Relaxed structures from a DFT study of interstitial O near the interface of amorphous Al2O3 on amorphous InGaZn4O7

They can include metastable forms and reference structures, such as a clean host or a free molecule. Learned potentials proposed many of the starting structures, and made any amorphous part.

A periodic cell (Al52Ga11In11O156Zn44), relaxed in r2SCAN:
274
Lattice="11 0 0 0 11 0 0 0 25.5228" pbc="T T T"
Al 3.614 1.346 0.048
Zn 3.551 4.385 0.053
Zn 0.55 1.329 0.209
O 5.504 3.884 0.172
O 8.556 7.748 0.171
Al 10.674 4.575 0.351
Zn 2.245 6.958 0.37
Zn 5.08 8.632 0.378
Ga 6.641 0.496 0.51
Zn 10.51 7.901 0.459
O 6.999 9.726 0.574
In 7.558 5.815 0.671
O 3.196 8.833 0.788
Zn 8.611 2.307 1.423
O 2.977 5.596 1.446
O 5.997 7.198 1.429
O 3.94 1.872 1.705
O 10.417 1.561 1.834
O 6.865 1.367 2.114
O 7.753 3.982 2.068
O 10.839 4.471 2.142
O 0.851 7.608 2.105
In 7.737 8.452 2.12
In 5.692 3.198 2.272
Zn 4.446 6.525 2.385
Zn 1.332 5.708 2.582
O 8.673 6.598 2.564
Zn 2.349 8.9 2.625
Zn 10.718 10.896 2.794
O 9.53 9.372 2.942
O 1.664 10.68 3.033
Ga 3.036 0.955 3.055
Zn 0.322 2.78 3.172
O 4.862 4.883 3.321
In 8.935 4.824 3.646
Zn 10.471 7.698 3.56
O 3.779 7.914 3.622
O 6.936 9.594 3.643
Zn 6.301 0.628 3.842
O 2.152 2.438 3.808
O 4.395 10.982 3.813
O 5.481 2.518 4.373
O 1.938 5.471 4.444
Zn 5.246 8.97 4.435
Ga 8.636 10.032 4.585
O 10.196 3.369 4.715
In 3.417 3.857 4.663
O 10.272 0.179 4.784
Zn 5.734 5.76 4.827
O 0.9 8.379 4.877
O 9.941 6.301 5.041
Zn 2.583 7.31 5.074
Zn 0.994 10.325 5.236
O 7.661 0.453 5.345
O 7.554 5.024 5.279
O 6.347 7.395 5.559
Zn 4.298 0.544 5.684
In 0.37 4.841 5.755
O 8.919 8.643 5.754
Zn 9.435 1.591 5.905
Ga 8.122 6.88 5.922
O 4.638 4.674 6.09
O 2.441 0.268 6.154
In 6.454 3.249 6.161
O 5.055 9.774 6.207
In 10.717 7.973 6.646
O 1.84 3.603 6.659
O 3.269 7.744 6.82
Zn 6.651 10.806 6.898
O 5.4 1.476 7.012
Zn 1.528 1.676 6.996
O 8.209 2.483 7.134
Zn 5.369 8.153 7.223
O 0.583 6.184 7.429
O 0.768 9.55 7.438
Zn 2.829 9.616 7.363
O 10.722 1.511 7.585
O 8.758 6.951 7.744
Zn 4.702 5.158 7.966
O 6.273 4.079 8.173
Zn 2.363 6.801 8.205
O 6.767 9.599 8.405
Zn 4.229 1.283 8.537
Zn 9.746 2.915 8.514
Ga 1.99 3.865 8.52
O 5.608 6.793 8.54
Zn 0.068 10.875 8.646
Zn 7.028 2.399 8.773
Zn 7.326 5.63 8.819
O 2.539 2.139 8.898
Zn 10.258 5.769 8.948
O 3.782 10.383 8.894
O 3.143 5.144 9.124
O 8.831 4.49 9.317
In 8.301 8.502 9.308
O 0.424 4.056 9.422
O 9.516 10.182 9.681
O 2.313 7.767 9.805
O 5.665 1.529 9.868
Zn 5.539 10.201 9.868
O 8.63 2.104 10.059
O 10.419 7.196 10.255
O 1.108 10.994 10.313
O 7.555 6.889 10.434
Zn 5.575 7.275 10.42
Ga 8.604 0.434 10.741
In 2.812 9.628 10.68
In 2.155 1.712 10.987
Ga 1.078 7.271 11.04
Ga 8.447 3.734 11.089
Zn 3.482 5.143 11.205
O 4.729 8.846 11.178
O 6.94 10.741 11.158
O 6.624 3.935 11.345
Ga 5.411 2.523 11.373
Zn 0.441 4.394 11.384
O 7.453 9.352 11.369
Zn 10.759 9.943 11.448
O 3.699 3.22 11.535
O 3.507 0.328 11.787
Zn 8.997 6.919 11.772
O 9.646 4.947 11.853
O 1.717 5.785 12.037
O 4.941 6.16 11.96
O 1.255 8.818 12.035
O 0.665 2.623 12.133
O 9.59 0.299 12.286
O 9.614 8.539 12.719
Zn 6.481 5.333 12.77
O 8.459 2.654 12.859
Zn 4.777 7.9 12.953
O 5.64 1.65 13.114
Ga 10.151 1.941 13.127
Zn 8.138 9.634 13.199
Al 4.138 0.536 13.394
O 8.029 6.22 13.627
Zn 0.216 8.518 13.734
Zn 9.697 5.262 13.815
O 3.04 7.537 13.886
Zn 4.308 3.259 14.029
Al 2.057 6.066 14.033
Ga 7.119 2.446 14.096
Zn 1.55 2.676 14.146
O 2.724 4.417 14.236
O 6.3 8.252 14.182
O 3.18 1.658 14.253
O 6.191 4.083 14.326
O 0.279 6.604 14.272
O 4.27 9.991 14.316
O 0.216 1.18 14.358
O 10.523 3.677 14.404
O 7.268 10.587 14.597
O 1.318 9.63 14.876
Al 7.569 7.282 14.993
Al 2.931 8.919 14.962
Al 5.827 9.713 15.24
Al 0.392 10.985 15.556
O 7.801 1.875 15.738
O 9.035 7.817 15.853
O 9.735 10.403 15.947
Al 8.153 0.178 15.98
O 4.378 5.669 16.018
O 1.892 6.013 16.041
O 4.59 3.215 16.13
Al 10.745 3.741 16.124
Al 5.912 4.747 16.057
Al 0.24 6.665 16.096
Al 2.99 4.406 16.154
O 1.492 3.247 16.259
O 6.879 6.327 16.283
O 5.356 0.145 16.536
O 10.109 5.395 16.591
O 3.237 8.414 16.61
O 6.404 8.895 16.722
O 7.399 4.112 16.979
Al 9.745 8.945 16.967
O 0.9 0.54 17.062
Al 4.84 1.76 17.09
O 0.352 8.176 17.066
O 9.849 2.813 17.249
Al 3.509 6.471 17.401
Al 1.618 1.995 17.539
Al 7.957 2.496 17.535
Al 8.503 5.386 17.512
O 7.754 0.039 17.724
Al 6.424 7.46 17.826
Al 1.948 8.645 17.829
O 3.288 1.519 17.93
O 3.095 4.692 17.944
Al 6.094 10.243 17.977
O 6.155 2.314 18.199
O 5.02 6.557 18.444
O 7.779 6.602 18.602
O 2.422 7.182 18.627
O 9.483 9.421 18.666
O 2.218 10.033 18.839
O 1.09 2.931 18.934
O 8.772 1.902 19.126
Al 10.187 3.071 19.107
O 9.165 4.572 19.07
O 5.989 8.823 19.093
O 5.091 0.127 19.321
Al 8.952 0.138 19.251
Al 3.331 0.339 19.255
Al 2.51 4.172 19.5
Al 5.736 3.079 19.714
O 3.937 3.079 20.114
O 6.449 4.672 20.05
O 1.13 5.29 20.067
Al 5.189 5.915 20.082
O 0.731 8.404 20.149
Al 10.003 8.486 20.062
Al 8.193 5.607 20.151
O 10.675 0.252 20.265
Al 2.018 6.953 20.336
Al 1.18 10.137 20.425
O 9.368 6.964 20.477
O 3.567 5.561 20.642
Al 5.037 8.63 20.576
O 7.755 10.791 20.556
O 2.448 0.411 20.796
Al 6.105 0.329 20.858
O 10.519 3.034 20.949
O 3.306 8.326 20.983
O 5.913 2.054 21.148
O 5.849 7.143 21.195
Al 0.555 4.37 21.428
O 9.514 9.174 21.64
Al 10.737 1.432 21.672
O 5.293 9.976 21.664
Al 4.273 2.613 21.853
O 2.168 3.764 22.049
O 8.355 5.538 22.027
O 1.825 6.632 22.146
Al 9.026 7.287 22.193
Al 8.403 10.473 22.229
O 0.946 10.059 22.367
O 9.228 1.121 22.523
Al 3.276 5.324 22.514
Al 2.346 0.311 22.588
O 3.961 1.136 22.778
O 4.709 4.071 22.819
Al 2.968 8.06 22.756
O 1.062 1.609 22.937
O 6.835 0.309 23.005
O 10.772 4.814 22.972
O 7.627 7.93 23.006
Al 5.969 7.207 23.087
O 4.204 6.816 23.168
Al 8.941 4.576 23.347
O 10.429 7.487 23.285
O 7.542 3.369 23.404
Al 10.614 9.301 23.384
Al 5.066 10.557 23.392
O 3.253 9.838 23.495
Al 7.896 1.65 23.555
Al 0.81 6.351 23.668
Al 1.637 3.257 23.776
O 8.963 9.939 23.896
Al 6.031 4.209 24.007
O 2.27 5.085 24.099
O 5.747 8.857 24.096
O 6.532 5.871 24.215
O 1.931 7.859 24.233
Al 7.696 8.882 24.555
O 3.017 2.731 24.757
Al 2.114 9.564 25.018
O 5.041 0.407 25.092
O 0.389 3.155 25.111
O 9.065 4.726 25.131
O 0.291 9.533 25.098
O 8.02 1.468 25.281
O 0.336 6.143 25.44
O 2.169 0.317 25.509

A periodic cell (Al52Ga11In11O156Zn44), relaxed in r2SCAN:
274
Lattice="11 0 0 0 11 0 0 0 25.5228" pbc="T T T"
Al 3.617 1.353 0.046
Zn 3.561 4.395 0.052
Zn 0.546 1.324 0.214
O 5.515 3.897 0.176
O 8.552 7.745 0.178
Al 10.677 4.573 0.354
Zn 2.239 6.974 0.389
Zn 10.507 7.896 0.443
Zn 5.079 8.638 0.386
Ga 6.644 0.5 0.517
O 6.999 9.729 0.59
In 7.553 5.809 0.669
O 3.2 8.843 0.797
Zn 8.611 2.31 1.438
O 2.98 5.597 1.444
O 6 7.194 1.432
O 3.939 1.88 1.704
O 10.412 1.552 1.838
O 6.863 1.37 2.124
O 7.743 3.983 2.072
O 10.836 4.468 2.144
O 0.858 7.599 2.083
In 7.731 8.445 2.128
In 5.681 3.193 2.28
Zn 4.45 6.515 2.384
Zn 1.337 5.697 2.579
O 8.686 6.597 2.568
Zn 2.342 8.897 2.636
Zn 10.708 10.889 2.805
Ga 3.029 0.95 3.043
O 9.521 9.36 2.958
O 1.656 10.68 3.021
Zn 0.319 2.774 3.169
O 4.857 4.875 3.328
Zn 10.465 7.673 3.52
In 8.927 4.817 3.646
O 3.776 7.9 3.617
O 6.931 9.571 3.662
Zn 6.302 0.605 3.833
O 2.146 2.433 3.797
O 4.394 10.971 3.786
O 5.447 2.497 4.391
O 1.93 5.461 4.44
Zn 5.224 8.968 4.436
Ga 8.634 10.011 4.607
O 10.181 3.362 4.706
In 3.405 3.845 4.671
O 10.265 0.161 4.793
Zn 5.715 5.768 4.834
O 0.909 8.365 4.824
O 9.934 6.302 5.042
Zn 2.589 7.291 5.072
Zn 0.999 10.311 5.239
O 7.649 0.439 5.343
O 7.54 5.021 5.271
Zn 4.3 0.589 5.648
O 6.338 7.397 5.573
In 0.36 4.825 5.747
O 8.907 8.64 5.811
Zn 9.419 1.585 5.899
Ga 8.11 6.86 5.921
O 2.449 0.28 6.125
O 4.635 4.668 6.091
In 6.436 3.252 6.17
O 4.983 9.775 6.197
O 1.829 3.597 6.638
In 10.746 7.948 6.59
O 3.267 7.714 6.818
Zn 6.604 10.802 6.875
O 5.393 1.47 7.028
Zn 1.513 1.664 6.982
O 8.19 2.482 7.126
Zn 5.367 8.157 7.242
Zn 2.904 9.625 7.319
O 0.565 6.17 7.422
O 0.808 9.523 7.374
O 10.697 1.501 7.56
O 8.717 6.874 7.737
Zn 4.673 5.131 7.971
O 6.234 4.038 8.206
Zn 2.338 6.809 8.21
O 6.707 9.576 8.353
Zn 4.216 1.201 8.549
Zn 9.697 2.874 8.529
Ga 1.976 3.835 8.509
O 5.591 6.759 8.546
Zn 0.058 10.838 8.563
O 2.524 2.094 8.822
Zn 6.979 2.339 8.76
Zn 7.288 5.612 8.86
Zn 10.236 5.71 8.92
O 3.841 10.309 8.906
O 3.099 5.143 9.093
In 8.294 8.507 9.136
O 8.786 4.464 9.349
O 0.398 3.996 9.412
O 9.518 10.123 9.592
O 5.666 1.403 9.908
O 2.371 7.708 9.857
O 8.542 2.035 10.048
Zn 5.643 10.224 9.999
O 10.441 7.12 10.226
O 1.126 10.945 10.199
O 7.516 7.076 10.427
Zn 5.505 7.264 10.407
Ga 8.562 0.345 10.733
In 2.819 9.606 10.661
In 2.07 1.692 10.915
Ga 1.072 7.25 11.044
Ga 8.389 3.659 11.108
Zn 3.436 5.154 11.195
O 4.751 8.85 11.233
O 7.207 10.245 11.167
Ga 5.31 2.564 11.288
O 3.589 3.222 11.317
O 6.572 3.939 11.307
Zn 10.756 9.922 11.331
Zn 0.376 4.392 11.378
Zn 8.997 6.889 11.692
O 3.379 0.309 11.799
O 9.569 4.918 11.856
O 1.674 5.764 12.048
O 4.923 6.141 11.967
O 1.186 8.805 12.019
O 9.745 0.362 12.122
O 0.652 2.631 12.133
O 9.424 8.605 12.572
Zn 6.452 5.273 12.801
Zn 7.672 9.379 12.795
O 8.418 2.607 12.879
O 5.39 1.814 13.027
Zn 4.711 7.873 12.969
Ga 10.129 1.902 13.07
Al 4.005 0.56 13.394
O 7.975 6.278 13.614
Zn 0.01 8.592 13.668
Zn 9.622 5.297 13.813
O 3.009 7.538 13.871
O 6.684 0.252 14.034
Al 2.005 6.072 14.002
O 6.365 8.441 14.033
Ga 7.056 2.289 14.1
Zn 1.488 2.735 14.117
Zn 4.285 3.227 14.082
O 2.743 4.436 14.201
O 0.226 6.697 14.238
O 3.061 1.65 14.308
O 6.236 4.029 14.348
O 4.186 10.017 14.339
O 0.083 1.268 14.447
O 10.582 3.806 14.395
O 1.237 9.626 14.805
O 7.667 10.408 14.79
Al 2.859 8.925 14.942
Al 7.558 7.387 14.964
Al 5.8 9.888 15.21
Al 0.443 0.022 15.552
O 7.816 1.889 15.832
O 9.006 7.915 15.852
Al 5.923 4.797 16.02
O 4.361 5.693 15.998
O 1.852 6.007 15.976
O 4.593 3.244 16.137
Al 10.779 3.814 16.114
Al 2.981 4.444 16.127
Al 0.238 6.717 16.055
Al 8.326 0.273 16.185
O 6.797 6.422 16.195
O 9.854 10.468 16.154
O 1.506 3.289 16.256
O 5.399 0.219 16.528
O 10.124 5.463 16.607
O 3.176 8.413 16.589
O 6.255 8.911 16.657
O 1.084 0.55 17.012
O 7.412 4.216 16.977
Al 9.765 8.948 17.029
Al 4.88 1.814 17.117
O 0.355 8.171 17.092
O 9.868 2.907 17.248
Al 3.518 6.494 17.398
Al 1.686 2.038 17.517
Al 7.975 2.622 17.55
Al 8.576 5.407 17.552
Al 6.408 7.469 17.764
Al 1.943 8.657 17.845
O 7.745 10.945 17.812
O 3.079 4.726 17.925
O 3.342 1.573 17.971
Al 6.07 10.23 17.959
O 6.197 2.375 18.221
O 5.031 6.552 18.428
O 7.787 6.629 18.561
O 2.439 7.197 18.636
O 9.511 9.414 18.724
O 1.115 2.938 18.926
O 2.228 10.038 18.861
O 8.817 1.887 19.075
Al 10.222 3.076 19.105
O 9.161 4.573 19.101
O 5.987 8.817 19.073
O 5.098 0.132 19.311
Al 8.956 0.124 19.288
Al 3.334 0.356 19.259
Al 2.52 4.193 19.486
Al 5.745 3.111 19.741
O 3.951 3.118 20.12
O 6.46 4.704 20.067
O 1.139 5.294 20.074
Al 5.194 5.943 20.076
Al 10.027 8.489 20.107
Al 8.176 5.63 20.161
O 0.751 8.404 20.18
O 10.688 0.253 20.288
Al 2.04 6.959 20.345
Al 1.198 10.143 20.445
O 9.346 6.981 20.49
O 3.574 5.586 20.641
Al 5.052 8.649 20.573
O 7.767 10.809 20.597
Al 6.108 0.342 20.844
O 2.463 0.427 20.809
O 10.537 3.03 20.945
O 3.323 8.338 20.992
O 5.909 2.061 21.155
O 5.863 7.161 21.194
Al 0.575 4.364 21.431
Al 10.746 1.434 21.687
O 9.533 9.186 21.676
O 5.307 9.995 21.664
Al 4.257 2.629 21.86
O 8.363 5.543 22.042
O 2.191 3.761 22.054
O 1.837 6.637 22.152
Al 9.027 7.285 22.215
Al 8.406 10.48 22.263
O 0.963 10.065 22.383
O 9.239 1.129 22.547
Al 3.287 5.334 22.518
Al 2.357 0.32 22.603
O 3.968 1.149 22.792
O 4.717 4.083 22.82
Al 2.98 8.07 22.763
O 1.07 1.618 22.947
O 6.844 0.313 23.041
O 10.786 4.804 22.973
O 7.631 7.945 23.014
Al 5.975 7.218 23.091
O 4.214 6.824 23.17
O 10.438 7.484 23.297
O 7.548 3.373 23.408
Al 8.954 4.572 23.351
Al 10.62 9.304 23.392
Al 5.078 10.569 23.398
O 3.267 9.843 23.502
Al 7.902 1.658 23.574
Al 0.825 6.351 23.673
Al 1.643 3.264 23.784
O 8.971 9.942 23.924
Al 6.038 4.217 24.008
O 2.277 5.09 24.099
O 5.753 8.863 24.105
O 6.537 5.879 24.215
O 1.942 7.863 24.239
Al 7.696 8.888 24.57
O 3.028 2.742 24.759
Al 2.121 9.569 25.023
O 5.044 0.41 25.102
O 0.396 3.155 25.12
O 9.068 4.725 25.135
O 0.299 9.533 25.105
O 8.023 1.478 25.299
O 0.34 6.138 25.438
O 2.172 0.325 25.502

A periodic cell (Al52Ga11In11O156Zn44), relaxed in r2SCAN:
274
Lattice="11 0 0 0 11 0 0 0 25.5228" pbc="T T T"
Al 3.622 1.352 0.044
Zn 3.558 4.386 0.052
Zn 0.549 1.32 0.207
O 5.508 3.877 0.177
O 8.561 7.751 0.181
Al 10.683 4.569 0.351
Zn 2.25 6.964 0.377
Zn 10.515 7.897 0.443
Zn 5.084 8.637 0.385
Ga 6.65 0.503 0.515
O 7.011 9.734 0.585
In 7.563 5.816 0.671
O 3.204 8.838 0.796
Zn 8.613 2.316 1.43
O 2.982 5.593 1.444
O 6.002 7.197 1.436
O 3.937 1.878 1.703
O 10.412 1.553 1.832
O 6.867 1.372 2.123
O 7.739 3.986 2.071
O 10.837 4.466 2.141
O 0.855 7.6 2.084
In 7.732 8.45 2.127
In 5.679 3.191 2.281
Zn 4.451 6.514 2.384
Zn 1.335 5.699 2.572
O 8.684 6.598 2.571
Zn 2.341 8.894 2.628
Zn 10.702 10.89 2.797
Ga 3.025 0.947 3.038
O 9.519 9.36 2.959
O 1.652 10.675 3.021
Zn 0.314 2.775 3.165
O 4.849 4.872 3.331
Zn 10.458 7.67 3.518
In 8.913 4.817 3.65
O 3.771 7.899 3.617
O 6.93 9.577 3.662
Zn 6.303 0.608 3.832
O 2.14 2.429 3.794
O 4.393 10.968 3.778
O 5.449 2.494 4.39
O 1.922 5.464 4.438
Zn 5.221 8.968 4.433
Ga 8.633 10.014 4.607
O 10.169 3.362 4.703
In 3.393 3.846 4.67
O 10.26 0.166 4.786
Zn 5.707 5.763 4.836
O 0.896 8.362 4.827
O 9.917 6.303 5.044
Zn 2.578 7.295 5.067
Zn 0.994 10.31 5.223
O 7.528 5.016 5.281
O 7.647 0.439 5.352
Zn 4.299 0.586 5.637
O 6.325 7.396 5.567
In 0.345 4.833 5.741
O 8.896 8.643 5.811
Zn 9.41 1.594 5.89
Ga 8.096 6.865 5.926
O 2.447 0.274 6.112
O 4.631 4.655 6.095
In 6.424 3.248 6.181
O 4.976 9.774 6.197
O 1.821 3.596 6.613
In 10.732 7.957 6.594
O 3.247 7.719 6.818
Zn 6.604 10.788 6.881
O 5.394 1.462 7.018
Zn 1.505 1.659 6.955
O 8.186 2.488 7.135
Zn 5.354 8.157 7.239
Zn 2.885 9.63 7.314
O 0.54 6.173 7.42
O 0.788 9.537 7.37
O 10.692 1.517 7.54
O 8.679 6.881 7.745
Zn 4.658 5.128 7.972
O 6.214 4.029 8.239
Zn 2.319 6.803 8.201
O 6.683 9.564 8.364
Zn 4.235 1.184 8.534
Zn 9.708 2.881 8.532
Ga 1.967 3.834 8.478
O 5.561 6.759 8.54
Zn 0.005 10.848 8.543
O 2.538 2.095 8.783
Zn 7.016 2.347 8.768
Zn 7.271 5.623 8.852
Zn 10.203 5.755 8.931
O 3.809 10.312 8.919
O 3.08 5.135 9.085
In 8.272 8.507 9.187
O 8.781 4.468 9.331
O 0.385 4.002 9.375
O 9.452 10.179 9.58
O 5.694 1.382 9.901
O 2.315 7.676 9.858
Zn 5.614 10.172 10.024
O 8.549 2.061 10.106
O 10.377 7.239 10.171
O 1.06 10.956 10.181
O 7.477 7.035 10.431
Zn 5.475 7.272 10.401
In 2.748 9.575 10.638
Ga 8.442 0.349 10.736
In 2.086 1.675 10.849
Ga 0.998 7.25 11.043
Ga 8.459 3.74 11.112
Ga 5.335 2.605 11.214
Zn 3.398 5.149 11.192
O 4.679 8.831 11.237
O 7.199 10.122 11.178
O 3.61 3.208 11.285
Zn 0.398 4.393 11.337
Zn 10.668 9.918 11.291
O 6.63 3.91 11.393
Zn 8.942 6.991 11.733
O 3.229 0.24 11.833
O 9.638 5.074 11.762
O 4.902 6.116 11.936
O 1.648 5.768 12.038
O 1.117 8.82 11.989
O 0.702 2.635 12.065
O 9.614 0.34 12.158
O 9.37 8.67 12.621
Zn 6.449 5.344 12.781
O 5.265 1.643 12.922
O 6.714 1.402 12.985
Ga 10.251 1.834 12.958
O 8.799 2.97 12.984
Zn 4.693 7.828 12.977
Zn 7.711 9.631 13.003
Al 3.85 0.45 13.415
O 8.009 6.219 13.628
Zn 9.688 5.261 13.74
Zn 10.995 8.655 13.668
O 2.97 7.521 13.863
Al 1.962 6.049 14.015
Zn 1.525 2.819 14.132
Zn 4.356 3.199 14.144
O 6.284 8.281 14.099
Ga 7.445 2.639 14.192
O 2.837 4.461 14.203
O 0.228 6.791 14.222
O 3.093 1.689 14.294
O 6.247 4.067 14.348
O 4.187 9.977 14.348
O 0.136 1.341 14.421
O 10.903 4.057 14.455
O 7.275 10.478 14.7
O 1.258 9.704 14.777
Al 2.825 8.894 14.94
Al 7.569 7.332 14.969
Al 5.764 9.736 15.263
Al 0.396 0.068 15.536
O 7.923 1.877 15.807
O 9.011 7.903 15.845
Al 8.157 0.154 16.008
O 4.387 5.721 16.035
O 1.797 5.967 15.962
Al 0.202 6.767 16.026
O 9.774 10.469 15.994
Al 3.01 4.468 16.145
Al 5.934 4.796 16.069
O 4.646 3.256 16.17
Al 10.915 3.942 16.179
O 1.6 3.275 16.294
O 6.874 6.379 16.265
O 5.358 0.178 16.547
O 3.17 8.398 16.583
O 10.127 5.528 16.663
O 6.224 8.855 16.728
O 7.448 4.163 16.948
O 0.99 0.557 17.034
O 0.362 8.233 17.044
Al 9.758 8.996 16.972
Al 4.9 1.79 17.129
O 9.951 2.975 17.228
Al 3.551 6.511 17.443
Al 1.685 2.012 17.534
Al 8.063 2.582 17.518
Al 8.557 5.409 17.547
O 7.746 10.92 17.737
Al 6.436 7.461 17.834
Al 1.935 8.665 17.838
O 3.105 4.754 17.945
O 3.345 1.549 17.962
Al 6.074 10.22 17.979
O 6.239 2.342 18.215
O 5.044 6.566 18.48
O 7.791 6.606 18.614
O 2.436 7.211 18.639
O 9.526 9.412 18.688
O 1.149 2.936 18.943
O 2.232 10.045 18.85
O 8.882 1.861 19.014
Al 10.255 3.086 19.088
O 9.153 4.548 19.102
O 6.036 8.823 19.128
Al 8.962 0.108 19.231
O 5.106 0.128 19.324
Al 3.347 0.347 19.263
Al 2.539 4.191 19.496
Al 5.774 3.089 19.727
O 3.975 3.108 20.115
O 6.471 4.683 20.077
O 1.146 5.297 20.07
Al 5.207 5.918 20.114
Al 10.028 8.478 20.081
Al 8.2 5.609 20.173
O 0.754 8.406 20.168
O 10.699 0.243 20.284
Al 2.037 6.962 20.346
Al 1.2 10.143 20.439
O 9.387 6.957 20.493
Al 5.065 8.631 20.595
O 7.785 10.825 20.567
O 3.578 5.574 20.653
O 2.472 0.416 20.809
Al 6.124 0.331 20.85
O 10.543 3.032 20.935
O 3.332 8.33 20.996
O 5.932 2.053 21.154
O 5.867 7.143 21.223
Al 0.575 4.368 21.426
Al 10.754 1.434 21.671
O 9.524 9.172 21.652
O 5.319 9.985 21.673
Al 4.287 2.62 21.854
O 8.363 5.544 22.046
O 2.187 3.765 22.051
O 1.838 6.637 22.153
Al 9.036 7.29 22.208
Al 8.425 10.487 22.237
O 0.97 10.055 22.382
O 9.249 1.134 22.537
Al 3.287 5.328 22.523
Al 2.364 0.315 22.599
O 3.979 1.144 22.786
O 4.723 4.077 22.822
Al 2.983 8.066 22.766
O 1.076 1.611 22.939
O 6.857 0.31 23.024
O 10.786 4.806 22.97
O 7.64 7.929 23.027
Al 5.98 7.21 23.108
O 4.214 6.819 23.185
O 10.441 7.488 23.297
O 7.553 3.37 23.41
Al 8.956 4.573 23.353
Al 10.63 9.303 23.391
Al 5.085 10.565 23.397
O 3.272 9.842 23.505
Al 7.911 1.654 23.566
Al 0.823 6.349 23.671
Al 1.644 3.257 23.776
O 8.981 9.944 23.905
Al 6.04 4.207 24.015
O 2.277 5.086 24.101
O 5.76 8.862 24.108
O 6.537 5.869 24.231
O 1.941 7.864 24.24
Al 7.709 8.892 24.564
O 3.027 2.735 24.753
Al 2.126 9.568 25.023
O 5.052 0.411 25.099
O 0.397 3.15 25.113
O 9.072 4.723 25.137
O 0.302 9.538 25.107
O 8.03 1.475 25.292
O 0.343 6.136 25.438
O 2.178 0.322 25.508
